Relaxed structures from a DFT study of interstitial O near the interface of HfO2/SiO2 on Si(001)

They can include metastable forms and reference structures, such as a clean host or a free molecule. Learned potentials proposed many of the starting structures, and made any amorphous part.

A periodic cell (H4Hf33O131Si122, charge -2), relaxed in r2SCAN:
290
Lattice="10.8885 0 0 0 10.8885 0 1.0762 -0.3654 37.9438" pbc="T T T"
O 2.887 2.743 0.16
O 8.348 8.131 0.194
Si 9.493 9.286 0.229
Si 4.064 3.873 0.276
Si 2.035 7.059 0.348
Si 1.623 1.746 0.425
Si 4.14 9.397 0.389
Si 7.545 1.815 0.548
Si 7.231 6.988 0.484
Si 9.225 3.597 0.586
Si 0.282 8.171 1.51
Si 2.872 0.064 1.593
Si 5.717 2.807 1.635
Si 8.531 0.042 1.69
Si 3.068 5.487 1.702
Si 5.672 8.219 1.727
Si 8.353 5.405 1.775
Si 0.139 2.791 1.851
Si 4.319 1.396 2.951
Si 9.831 6.818 2.968
Si 1.573 9.547 2.973
Si 7.08 9.598 3.022
Si 6.973 4.128 3.137
Si 1.607 4.183 3.055
Si 4.384 6.825 3.11
Si 9.825 1.314 3.178
Si 8.454 8.191 4.341
Si 5.68 0.053 4.36
Si 8.395 2.733 4.417
Si 2.979 2.76 4.351
Si 0.263 5.52 4.416
Si 2.958 8.213 4.364
Si 0.308 -0.03 4.469
Si 5.696 5.492 4.512
Si 9.785 4.118 5.746
Si 4.336 9.568 5.736
Si 1.66 1.394 5.763
Si 7.03 1.392 5.756
Si 4.304 4.102 5.777
Si 1.618 6.871 5.76
Si 7.112 6.861 5.778
Si 9.786 9.52 5.77
Si 3.008 0.044 7.137
Si 8.418 0.031 7.079
Si 0.269 2.756 7.099
Si 5.69 2.754 7.118
Si 2.966 5.499 7.104
Si 8.451 5.478 7.137
Si 0.26 8.187 7.142
Si 5.717 8.219 7.107
Si 9.777 1.388 8.443
Si 4.372 1.4 8.507
Si 1.621 4.14 8.456
Si 7.06 4.109 8.469
Si 4.352 6.837 8.46
Si 9.803 6.834 8.516
Si 1.629 9.554 8.477
Si 7.083 9.585 8.464
Si 11.121 0.015 9.801
Si 8.409 2.73 9.82
Si 3.012 2.815 9.807
Si 5.713 5.48 9.826
Si 3.015 8.206 9.834
Si 8.429 8.231 9.833
Si 5.752 0.04 9.853
Si 0.28 5.466 9.855
Si 1.627 1.41 11.052
Si 4.382 4.136 11.232
Si 9.756 4.104 11.156
Si 1.658 6.842 11.194
Si 7.045 6.882 11.163
Si 4.415 9.549 11.196
Si 9.769 9.579 11.237
Si 7.093 1.378 11.258
Si 3.034 0.117 12.389
Si 11.118 2.67 12.416
Si 8.416 5.536 12.471
Si 11.182 8.213 12.535
Si 5.744 2.762 12.607
Si 3.052 5.545 12.585
Si 5.741 8.188 12.64
Si 8.4 -0.005 12.684
Si 1.615 4.061 13.66
Si 1.737 9.625 13.728
Si 4.362 1.344 13.911
Si 9.84 1.36 13.935
Si 7.098 4.209 13.881
Si 9.802 6.852 13.866
Si 4.332 6.907 14.09
Si 7.074 9.504 14.141
Si 2.684 2.529 15.036
Si 11.049 5.247 15.004
Si 8.775 3.101 15.079
Si 0.605 0.182 15.158
Si 3.36 8.803 15.211
Si 5.175 10.434 15.225
Si 5.942 5.707 15.34
Si 8.307 7.844 15.421
O 1.635 1.386 15.546
O 9.955 4.147 15.554
O 7.116 6.777 15.719
H 0.959 5.888 16.073
O 7.953 2.529 16.284
O 3.072 3.333 16.379
H 5.441 -0.02 16.622
O 11.278 10.244 16.553
O 2.593 8.709 16.68
O 5.328 5.224 16.75
O 9.025 8.062 16.873
Si 1.347 9.347 17.539
O 6.187 2.991 17.805
O 10.089 5.817 17.847
O 8.063 0.726 17.869
Si 2.574 3.341 17.931
Si 7.784 2.416 17.966
O 1.044 3.895 18.013
Si 5.361 4.319 18.115
Si 9.887 7.399 18.099
O 11.324 8.151 18.126
O 9.19 3.353 18.259
O 2.667 1.839 18.508
Si 10.421 4.353 18.523
O 3.795 4.181 18.605
O 1.954 10.227 18.748
O 6.148 5.103 19.292
Si 7.805 0.532 19.46
Si 2.062 0.762 19.54
O 9.114 7.595 19.516
O 7.478 2.092 19.693
O 6.638 10.312 19.756
O 0.567 1.291 19.896
O 10.587 4.61 20.109
O 9.167 0.14 20.273
O 2.915 0.643 20.898
Si 6.361 4.87 20.88
Si 10.342 0.95 21.001
Si 9.19 7.812 21.12
O 7.796 4.292 21.331
O 5.184 3.888 21.478
Hf 6.242 9.549 21.475
O 6.236 6.293 21.597
O 10.321 8.789 21.569
O 3.429 5.845 21.661
O 7.74 8.256 21.742
Hf 9.703 4.362 21.793
O 9.965 2.304 21.883
O 9.325 6.444 22.034
O 1.81 7.881 21.953
O 4.451 8.4 22.049
O 2.763 3.218 22.249
O 10.968 0.182 22.289
Si 3.873 4.392 22.254
Si 3.245 7.316 22.307
O 7.47 -0.121 22.385
O 4.981 -0.145 22.713
Hf 3.189 1.067 22.824
Hf 0.716 9.18 23.018
O 11.238 4.774 23.143
Hf 7.454 6.539 23.184
O 2.526 10.024 23.377
O 1.51 1.791 23.729
Hf 6.527 0.863 23.767
O 4.878 2.154 23.792
Hf 10.377 1.501 23.895
O 3.761 4.678 23.9
O 6.393 4.955 23.918
O 8.318 2.062 24.034
O 8.801 4.834 23.983
O 3.351 7.272 24.02
O 5.91 7.598 24.136
Hf 4.391 9.243 24.139
Hf 1.792 3.808 24.175
O 11.449 7.799 24.536
Hf 10.342 6.028 24.675
O 8.676 7.42 24.733
O 10.559 10.61 24.745
Hf 5.017 5.967 25.024
O 6.132 10.144 24.965
O 3.669 0.404 25.149
Hf 7.481 3.639 25.064
O 10.921 3.035 25.262
O 1.295 5.486 25.462
O 6.571 1.65 25.744
Hf 4.496 2.263 25.829
O 2.64 3.018 25.934
Hf 2.085 7.319 25.954
O 3.635 8.786 26.022
O 5.545 4.047 26.062
O 6.648 6.269 26.404
O 3.68 6.056 26.518
O 8.519 9.771 26.542
O 9.716 5.993 26.582
Hf 8.238 7.571 26.698
O 1.195 9.109 26.839
Hf 10.446 10.421 26.763
Hf 6.743 -0.239 26.855
O 1.377 0.772 26.896
Hf 2.959 10.485 26.895
O 7.947 3.755 26.989
O 9.853 1.447 27.085
Hf 0.856 2.713 27.129
O 4.643 0.857 27.448
O 6.407 8.799 27.593
Hf 6.44 4.891 27.945
O 1.833 6.886 28.049
O 9.909 7.942 27.993
O 10.338 3.907 28.228
O 7.235 1.07 28.331
O 2.166 3.793 28.33
Hf 8.818 2.494 28.411
O 4.823 3.614 28.527
Hf 3.277 5.488 28.472
O 7.974 6.138 28.596
Hf 9.896 5.867 28.706
O 5.135 6.365 28.881
Hf 11.653 8.513 28.945
O 2.709 9.674 28.853
O 10.56 10.325 28.894
Hf 5.533 1.833 29.256
O 0.887 1.858 29.402
Hf 5.705 8.299 29.405
O 7.228 3.441 29.461
O 5.321 10.433 29.721
O 3.663 1.463 29.973
O 10.984 6.957 30.118
Hf 2.327 2.972 30.192
O 9.241 1.877 30.323
O 2.831 5.136 30.388
O 7.324 8.201 30.397
Hf 3.492 10.308 30.526
Hf 10.852 0.483 30.589
O 9.486 4.633 30.779
O 4.323 8.423 30.912
O 0.933 9.351 30.881
O 5.818 2.45 31.295
Hf 7.889 3.225 31.411
O 1.886 0.825 31.666
O 1.031 3.674 31.672
Si 10.545 4.482 31.969
Si 7.668 8.406 31.955
O 3.483 3.394 32.072
O 7.039 4.915 32.107
Hf 11.126 7.856 32.102
O 9.131 7.856 32.23
O 9.846 0.056 32.298
O 2.347 7.206 32.292
O 7.412 9.951 32.349
Hf 2.469 5.179 32.449
Si 4.786 2.591 32.542
O 11.197 5.805 32.62
O 7.796 1.706 32.689
O 3.198 9.83 32.746
O 6.466 7.586 32.786
Si 8.381 0.234 32.942
Si 2.707 0.459 33.032
O 4.199 1.14 32.985
O 4.695 5.935 32.974
Hf 4.024 7.942 32.956
O 9.759 3.576 33.106
Si 6.343 5.932 33.11
O 5.41 3.321 33.869
O 11.188 8.698 33.919
O 1.896 0.755 34.37
O 2.396 5.188 34.431
O 7.165 5.834 34.528
O 8.245 0.052 34.576
Si 9.971 3.435 34.749
O 3.39 7.615 34.837
O 11.492 2.877 35.114
O 8.78 2.509 35.3
O 9.621 4.908 35.313
O 9.244 7.466 35.255
Si 10.748 8.132 35.345
O 3.467 2.543 35.377
Si 5.095 2.798 35.385
Si 2.418 6.446 35.435
Si 1.94 1.949 35.468
Si 8.47 6.06 35.474
Si 7.797 1.239 35.568
O 6.184 1.574 35.553
O 11.803 6.977 35.762
O 5.439 3.82 36.618
O 10.804 9.237 36.579
O 1.861 1.269 36.944
O 2.866 5.886 36.907
O 7.857 6.009 36.985
O 8.146 0.776 37.075
H 5.866 9.6 37.122
H 10.806 3.669 37.215
O 4.14 7.89 37.862

A periodic cell (H4Hf33O131Si122, charge -2), relaxed in r2SCAN:
290
Lattice="10.8885 0 0 0 10.8885 0 1.0762 -0.3654 37.9438" pbc="T T T"
O 2.857 2.739 0.175
O 8.313 8.127 0.222
Si 9.466 9.274 0.242
Si 4.038 3.865 0.27
Si 2.005 7.05 0.345
Si 1.593 1.74 0.412
Si 4.107 9.398 0.411
Si 7.511 1.802 0.547
Si 7.196 6.979 0.481
Si 9.184 3.585 0.596
Si 0.244 8.149 1.522
Si 2.827 0.059 1.609
Si 5.678 2.788 1.64
Si 8.489 0.027 1.699
Si 3.028 5.472 1.704
Si 5.633 8.201 1.737
Si 8.305 5.39 1.786
Si 0.1 2.769 1.851
Si 4.274 1.386 2.966
Si 9.785 6.8 2.983
Si 1.527 9.532 2.985
Si 7.037 9.582 3.035
Si 6.926 4.109 3.149
Si 1.562 4.166 3.059
Si 4.338 6.81 3.118
Si 9.78 1.299 3.187
Si 5.628 0.032 4.375
Si 2.927 2.744 4.367
Si 8.345 2.711 4.433
Si 0.212 5.495 4.43
Si 2.908 8.193 4.377
Si 8.403 8.171 4.358
Si 5.64 5.471 4.524
Si 0.254 10.837 4.482
Si 1.603 1.374 5.778
Si 6.977 1.367 5.776
Si 4.247 4.086 5.796
Si 9.73 4.095 5.766
Si 1.564 6.849 5.775
Si 7.054 6.84 5.795
Si 4.281 9.546 5.755
Si 9.732 9.501 5.789
Si 8.357 0 7.108
Si 0.207 2.728 7.124
Si 5.63 2.731 7.134
Si 2.905 5.476 7.13
Si 5.656 8.192 7.13
Si 2.945 0.019 7.153
Si 8.386 5.45 7.156
Si 11.09 8.161 7.159
Si 4.308 1.378 8.52
Si 9.71 1.361 8.475
Si 1.554 4.115 8.484
Si 6.991 4.083 8.495
Si 4.288 6.813 8.493
Si 9.738 6.807 8.531
Si 1.564 9.531 8.498
Si 7.021 9.549 8.497
Si 11.05 -0.021 9.833
Si 2.944 2.782 9.83
Si 5.685 0.021 9.868
Si 8.334 2.703 9.852
Si 5.64 5.445 9.862
Si 11.089 5.438 9.881
Si 2.944 8.184 9.862
Si 8.36 8.179 9.868
Si 1.556 1.383 11.078
Si 9.673 4.079 11.194
Si 1.574 6.817 11.216
Si 6.984 6.821 11.217
Si 4.347 9.54 11.212
Si 7.013 1.352 11.293
Si 4.304 4.098 11.27
Si 9.693 9.533 11.267
Si 2.963 0.099 12.418
Si 11.044 2.648 12.438
Si 2.951 5.506 12.603
Si 8.333 5.467 12.568
Si 5.677 8.174 12.64
Si 11.096 8.167 12.578
Si 8.314 -0.05 12.704
Si 5.656 2.721 12.662
Si 1.507 4.042 13.71
Si 1.661 9.6 13.735
Si 9.771 1.31 13.935
Si 9.724 6.809 13.94
Si 4.261 1.323 13.974
Si 6.997 4.129 14.004
Si 4.251 6.897 14.046
Si 6.992 9.467 14.177
Si 2.581 2.534 15.1
Si 10.924 5.176 15.096
Si 0.543 0.153 15.174
Si 8.695 2.97 15.165
Si 3.264 8.743 15.206
Si 5.827 5.735 15.336
Si 5.076 10.386 15.257
Si 8.234 7.817 15.488
O 1.543 1.372 15.591
O 9.817 4.075 15.643
O 7.034 6.748 15.762
H 0.813 5.783 16.196
O 2.902 3.399 16.424
O 8.074 2.212 16.45
O 2.456 8.56 16.638
O 11.205 10.197 16.554
H 5.351 -0.089 16.661
O 5.087 5.35 16.723
O 8.928 8.038 16.949
Si 1.29 9.3 17.533
O 6.394 3.493 17.933
Si 7.794 2.673 17.992
Si 2.496 3.378 18.008
O 10.015 5.864 18.059
O 0.991 3.966 18.217
Si 5.257 4.617 18.165
Si 9.78 7.455 18.235
O 11.225 8.197 18.215
O 9.153 3.431 18.449
O 2.617 1.854 18.492
O 3.76 4.19 18.644
O 2.054 10.195 18.627
O 7.443 1.358 18.809
Si 10.4 4.447 18.803
O 5.871 5.574 19.301
Si 2.053 0.705 19.479
O 8.982 7.742 19.617
O 11.385 1.089 19.739
O 6.591 10.017 19.892
Si 7.468 0.482 20.168
O 9.055 0.137 20.368
O 10.49 4.625 20.371
O 2.909 0.612 20.821
Si 6.293 5.186 20.84
Si 10.345 0.901 20.95
O 7.704 4.465 21.04
Si 9.168 7.932 21.234
Hf 5.954 8.782 21.282
O 5.179 4.146 21.423
O 6.966 1.279 21.456
O 6.31 6.653 21.529
O 10.348 8.875 21.605
O 9.999 2.292 21.734
O 3.21 5.784 21.656
O 4.092 8.247 21.786
Hf 9.441 4.276 22.034
O 7.822 8.54 22.005
O 2.734 3.192 22.143
O 9.218 6.514 22.053
O 11.061 0.218 22.233
Si 3.803 4.383 22.205
O 1.51 7.681 22.192
Si 2.991 7.215 22.363
O 5.532 10.212 22.587
Hf 3.036 1.082 22.768
Hf 0.688 9.272 23.128
O 11.123 4.773 23.186
O 2.609 9.965 23.2
Hf 6.81 0.834 23.411
Hf 7.547 6.779 23.378
O 4.783 1.914 23.534
O 1.44 1.815 23.641
O 8.446 2.736 23.611
O 8.598 0.19 23.739
Hf 10.189 1.433 23.809
O 6.382 5.107 23.765
O 3.763 4.61 23.854
O 3.342 7.239 24.031
Hf 1.719 3.786 24.137
O 8.753 5.154 24.051
O 5.834 7.699 24.083
Hf 4.419 9.284 24.134
Hf 10.437 6.128 24.711
O 11.483 7.888 24.696
O 8.743 7.623 24.794
O 10.946 10.624 24.778
Hf 4.97 5.968 24.949
Hf 7.452 3.804 24.994
O 6.029 10.275 24.981
O 3.556 0.353 25.064
O 10.936 3.016 25.253
O 6.713 1.795 25.369
O 1.349 5.499 25.448
Hf 4.552 2.22 25.546
O 2.695 2.987 25.83
O 5.513 4.057 25.935
Hf 2.142 7.353 26.023
O 3.695 8.796 26.04
O 6.715 6.298 26.284
O 3.737 6.066 26.518
O 8.678 9.805 26.502
O 9.771 6.06 26.591
Hf 6.931 -0.14 26.655
Hf 10.593 10.471 26.73
Hf 8.31 7.665 26.762
O 7.953 3.813 26.941
O 1.305 9.147 26.922
Hf 3.066 10.538 26.904
O 1.488 0.822 27.014
O 9.909 1.473 27.054
Hf 0.917 2.747 27.076
O 4.733 0.99 27.282
O 6.553 8.933 27.545
Hf 6.498 4.985 27.885
O 9.97 7.971 28.039
O 1.879 6.89 28.072
O 7.244 1.205 28.16
O 10.384 3.96 28.193
Hf 8.863 2.559 28.346
O 2.229 3.811 28.295
O 4.881 3.781 28.519
Hf 3.369 5.496 28.476
O 8.016 6.205 28.564
Hf 9.954 5.907 28.707
O 5.192 6.497 28.827
O 2.805 9.696 28.893
O 10.629 10.354 28.888
Hf 0.834 8.552 28.974
Hf 5.565 1.931 29.133
Hf 5.764 8.422 29.337
O 0.862 1.933 29.429
O 7.266 3.503 29.411
O 5.387 10.55 29.652
O 3.694 1.539 29.862
O 11.039 6.973 30.137
Hf 2.335 3.007 30.168
O 9.213 1.887 30.271
O 2.861 5.164 30.377
O 7.359 8.261 30.361
Hf 3.591 10.404 30.519
Hf 10.864 0.519 30.566
O 9.522 4.655 30.777
O 4.445 8.534 30.923
O 0.928 9.388 30.904
O 5.84 2.492 31.233
Hf 7.906 3.246 31.356
O 1.944 0.868 31.621
O 1.064 3.718 31.684
Si 7.69 8.448 31.924
Si 10.572 4.516 31.979
O 3.509 3.42 32.053
O 7.069 4.938 32.087
Hf 11.144 7.885 32.099
O 9.151 7.897 32.212
O 9.865 0.12 32.294
O 2.387 7.24 32.256
O 7.431 9.991 32.325
Hf 2.502 5.209 32.429
Si 4.823 2.619 32.494
O 11.218 5.839 32.639
O 7.799 1.752 32.677
O 3.211 9.859 32.744
O 6.503 7.614 32.761
Si 8.393 0.28 32.919
O 4.239 1.158 32.927
O 4.724 5.967 32.949
Hf 4.056 7.98 32.922
Si 2.734 0.493 33
O 9.79 3.602 33.112
Si 6.372 5.962 33.078
O 5.424 3.335 33.847
O 11.196 8.725 33.93
O 1.912 0.801 34.331
O 2.428 5.212 34.417
O 7.179 5.857 34.51
O 8.256 0.08 34.555
Si 9.985 3.457 34.748
O 3.422 7.64 34.824
O 11.505 2.905 35.132
O 8.799 2.526 35.311
O 9.628 4.923 35.329
O 9.258 7.476 35.27
Si 10.762 8.143 35.346
Si 1.951 1.971 35.449
O 3.481 2.554 35.374
Si 5.106 2.815 35.36
Si 2.449 6.474 35.414
O 6.195 1.595 35.542
Si 8.475 6.073 35.465
Si 7.807 1.259 35.551
O 11.833 7.002 35.762
O 5.43 3.818 36.622
O 10.796 9.232 36.603
O 1.859 1.27 36.922
O 2.877 5.894 36.893
O 7.842 6.015 36.975
O 8.135 0.78 37.064
H 10.769 3.663 37.23
H 5.837 9.607 37.151
O 4.099 7.899 37.893

A periodic cell (H4Hf33O131Si122, charge -2), relaxed in r2SCAN:
290
Lattice="10.8885 0 0 0 10.8885 0 1.0762 -0.3654 37.9438" pbc="T T T"
O 2.876 2.734 0.167
O 8.334 8.12 0.21
Si 9.489 9.264 0.233
Si 4.062 3.855 0.254
Si 2.034 7.049 0.33
Si 1.615 1.731 0.403
Si 4.132 9.402 0.409
Si 7.533 1.789 0.537
Si 7.217 6.969 0.458
Si 9.204 3.574 0.586
Si 0.266 8.137 1.512
Si 2.847 0.056 1.608
Si 5.698 2.777 1.628
Si 8.51 0.017 1.692
Si 3.051 5.464 1.689
Si 5.655 8.191 1.724
Si 0.119 2.759 1.841
Si 8.322 5.382 1.771
Si 4.293 1.381 2.963
Si 1.582 4.16 3.047
Si 9.802 6.791 2.972
Si 1.545 9.523 2.978
Si 7.056 9.572 3.026
Si 6.943 4.1 3.138
Si 4.356 6.802 3.107
Si 9.798 1.292 3.18
Si 5.646 0.022 4.368
Si 2.943 2.739 4.361
Si 8.361 2.703 4.425
Si 0.228 5.485 4.42
Si 2.925 8.184 4.37
Si 8.42 8.161 4.35
Si 5.657 5.462 4.514
Si 0.27 10.828 4.476
Si 4.297 9.538 5.749
Si 1.618 1.367 5.772
Si 6.993 1.359 5.77
Si 4.262 4.08 5.791
Si 9.745 4.087 5.76
Si 1.578 6.841 5.768
Si 7.069 6.831 5.788
Si 9.746 9.492 5.783
Si 2.959 0.011 7.147
Si 8.37 -0.009 7.104
Si 0.221 2.72 7.12
Si 5.643 2.724 7.128
Si 2.917 5.468 7.126
Si 5.67 8.183 7.125
Si 8.4 5.442 7.15
Si 0.214 8.152 7.154
Si 4.318 1.373 8.516
Si 9.723 1.353 8.471
Si 1.566 4.107 8.482
Si 7.004 4.076 8.491
Si 4.3 6.805 8.488
Si 9.75 6.799 8.528
Si 1.576 9.524 8.493
Si 7.032 9.541 8.495
Si 11.061 -0.028 9.83
Si 8.347 2.695 9.85
Si 2.954 2.775 9.831
Si 5.694 0.015 9.865
Si 5.65 5.436 9.858
Si 11.097 5.429 9.88
Si 2.954 8.176 9.858
Si 8.37 8.17 9.868
Si 1.563 1.375 11.08
Si 9.681 4.07 11.197
Si 1.583 6.809 11.213
Si 6.992 6.811 11.216
Si 4.353 9.535 11.207
Si 7.022 1.347 11.29
Si 4.313 4.093 11.27
Si 9.704 9.526 11.265
Si 2.967 0.088 12.421
Si 11.053 2.642 12.444
Si 2.958 5.501 12.604
Si 8.335 5.452 12.572
Si 5.681 8.17 12.632
Si 11.105 8.158 12.578
Si 8.323 -0.056 12.701
Si 5.665 2.715 12.664
Si 1.518 4.036 13.719
Si 1.662 9.593 13.744
Si 9.774 1.304 13.94
Si 9.729 6.797 13.935
Si 4.268 1.316 13.97
Si 6.997 4.12 14.021
Si 4.252 6.903 14.041
Si 6.998 9.461 14.168
Si 2.593 2.524 15.105
Si 10.927 5.168 15.098
Si 0.546 0.149 15.182
Si 8.698 2.958 15.18
Si 3.27 8.748 15.217
Si 5.821 5.744 15.335
Si 5.087 10.382 15.254
Si 8.237 7.812 15.475
O 1.55 1.365 15.591
O 9.823 4.065 15.65
O 7.039 6.744 15.763
H 0.817 5.78 16.195
O 2.925 3.364 16.443
O 8.096 2.196 16.477
O 11.213 10.208 16.573
H 5.368 -0.09 16.656
O 5.05 5.395 16.718
O 2.474 8.587 16.661
O 8.938 8.045 16.931
Si 1.296 9.312 17.554
O 6.427 3.577 17.876
Si 7.791 2.708 17.999
Si 2.507 3.368 18.023
O 10.016 5.868 18.044
O 1.002 3.967 18.211
Si 5.254 4.655 18.152
Si 9.782 7.461 18.221
O 11.23 8.195 18.214
O 2.612 1.856 18.548
O 9.167 3.43 18.467
O 3.774 4.185 18.648
O 2.039 10.202 18.669
Si 10.413 4.459 18.795
O 7.346 1.444 18.858
O 5.854 5.611 19.295
Si 2.072 0.699 19.541
O 8.964 7.75 19.593
O 11.43 1.092 19.883
O 6.579 10.046 19.905
Si 7.474 0.499 20.16
O 9.069 0.179 20.264
O 10.516 4.659 20.36
Si 6.31 5.232 20.825
O 2.949 0.596 20.87
Si 10.292 0.93 21
O 7.72 4.505 21.002
Si 9.196 7.961 21.203
Hf 5.977 8.824 21.325
O 5.218 4.177 21.431
O 7.088 1.234 21.526
O 6.346 6.705 21.507
O 10.427 8.861 21.506
O 3.255 5.807 21.668
O 9.971 2.334 21.758
O 4.109 8.284 21.797
Hf 9.452 4.308 22.006
O 9.226 6.549 22.035
O 7.877 8.607 22.01
O 2.781 3.209 22.167
Si 3.848 4.408 22.226
O 1.53 7.677 22.21
O 10.765 0.186 22.359
Si 3.018 7.237 22.37
O 5.528 10.269 22.619
Hf 3.047 1.095 22.813
Hf 0.682 9.268 23.127
O 11.131 4.804 23.161
O 2.577 9.985 23.204
Hf 7.579 6.806 23.372
Hf 6.716 0.943 23.459
O 4.827 1.943 23.529
O 1.387 1.827 23.564
O 8.352 2.698 23.599
O 6.388 5.158 23.749
Hf 10.153 1.464 23.943
O 3.788 4.632 23.87
O 8.772 5.143 24.015
O 3.372 7.27 24.038
Hf 1.715 3.812 24.095
O 5.867 7.758 24.057
Hf 4.417 9.308 24.152
O 8.401 0.327 24.462
Hf 10.445 6.137 24.714
O 11.49 7.907 24.694
O 8.769 7.6 24.793
O 10.974 10.638 24.77
O 3.544 0.412 25.036
Hf 7.433 3.85 24.989
Hf 4.999 6.022 24.958
O 5.967 10.333 25.042
O 10.924 3.02 25.227
O 6.613 1.913 25.394
O 1.374 5.516 25.413
Hf 4.525 2.303 25.584
O 2.647 3.04 25.797
O 5.503 4.13 25.943
Hf 2.166 7.359 26.026
O 3.724 8.828 26.045
Hf 7.339 -0.055 26.326
O 6.754 6.302 26.27
O 3.752 6.091 26.509
O 8.923 9.625 26.541
O 9.829 6.034 26.6
Hf 10.713 10.467 26.738
Hf 8.376 7.634 26.804
O 7.968 3.821 26.92
O 1.358 9.131 26.935
Hf 3.127 10.585 26.915
O 1.534 0.854 27.006
O 9.882 1.433 26.977
Hf 0.94 2.773 27.082
O 4.551 1.191 27.321
O 6.726 8.984 27.462
Hf 6.524 5 27.887
O 7.239 1.165 27.996
O 1.931 6.893 28.074
O 10.026 7.873 28.137
O 10.388 3.91 28.171
Hf 8.851 2.513 28.3
O 2.251 3.834 28.28
O 4.908 3.829 28.533
Hf 3.434 5.515 28.485
O 8.057 6.165 28.584
Hf 9.997 5.857 28.759
O 5.242 6.56 28.775
O 2.834 9.733 28.89
O 10.682 10.334 28.875
Hf 0.873 8.509 28.994
Hf 5.59 1.899 29.068
Hf 5.858 8.514 29.21
O 0.905 1.928 29.407
O 7.282 3.44 29.372
O 5.426 10.595 29.571
O 3.744 1.554 29.9
O 9.229 1.85 30.222
Hf 2.379 3.011 30.151
O 11.137 6.9 30.17
O 7.415 8.312 30.293
O 2.918 5.158 30.371
Hf 10.905 0.504 30.549
Hf 3.649 10.412 30.51
O 9.563 4.633 30.763
O 4.538 8.576 30.881
O 0.937 9.363 30.904
O 5.878 2.475 31.214
Hf 7.929 3.206 31.327
O 1.966 0.844 31.607
O 1.102 3.716 31.66
Si 7.73 8.442 31.864
O 3.539 3.406 32.047
Si 10.609 4.502 31.975
O 7.117 4.908 32.057
Hf 11.181 7.858 32.1
O 2.438 7.225 32.222
O 9.187 7.879 32.159
O 9.904 0.118 32.277
O 7.472 9.975 32.309
Hf 2.543 5.197 32.422
Si 4.856 2.599 32.469
O 7.835 1.733 32.662
O 11.25 5.815 32.663
O 6.55 7.59 32.689
O 3.24 9.838 32.718
Si 8.432 0.262 32.905
O 4.267 1.135 32.899
O 4.773 5.95 32.914
Hf 4.118 7.969 32.857
Si 2.761 0.469 32.983
Si 6.42 5.946 33.036
O 9.83 3.574 33.097
O 5.458 3.309 33.828
O 11.225 8.726 33.918
O 1.946 0.779 34.319
O 2.488 5.21 34.407
O 8.294 0.063 34.541
O 7.228 5.857 34.471
Si 10.022 3.438 34.733
O 3.491 7.639 34.78
O 11.543 2.89 35.118
O 8.838 2.506 35.299
Si 5.139 2.795 35.341
O 9.661 4.904 35.313
O 9.31 7.458 35.258
Si 10.808 8.136 35.335
Si 1.985 1.951 35.435
O 3.516 2.53 35.36
Si 8.514 6.061 35.441
Si 2.517 6.484 35.387
Si 7.843 1.242 35.537
O 6.231 1.578 35.527
O 11.899 7.012 35.741
O 5.46 3.798 36.606
O 10.828 9.222 36.597
O 1.888 1.254 36.91
O 2.936 5.902 36.87
O 7.871 6.009 36.949
O 8.166 0.764 37.052
H 10.792 3.648 37.219
H 5.862 9.616 37.151
O 4.118 7.91 37.891
